Calculated properties

Sb2Se2Te, two-dimensional (2D) nanosheet, +2.25% in-plane uniaxial strain perpendicular to the shortest lattice vector by r2SCAN => directionally averaged hole effective mass (harmonic mean) 0.674 m_e, elastic strain energy 2.808 meV/atom, uniaxial stress (tension positive) 1.374 N/m